Calculated properties

Q: What does RPBE//r²SCAN+rVV10 give for the removal of one surface atom as GeI4(g) on Si0.5Ge0.5(100)-(2×1) with one H per dimer atom, after substituting I for 6.5 H per nm² (A = 1.23 nm² per surface cell) (remark: not checked against measurements; an upper bound; one random arrangement of the alloy)?
A: The ΔE_removal at the most favorable site found, with any ligands drawn from the surface is 3.15 eV.

Q: What does r²SCAN+rVV10 give for the removal of one surface atom as AlBr2(g) on initially bare Al(110), after adsorbing 17.8 Br per nm² (0.90 nm² cell) (remark: not checked against measurements; a rebuilt layer, which a real surface needn't reach; an upper bound)?
A: The ΔE_removal at the most favorable site found, with any ligands drawn from the surface is 1.14 eV.